Simulation summary

When tetragonal Li2RaS4Zr (I-42m) is calculated with r2SCAN, the net magnetic moment μ is 0.00 μB per atom.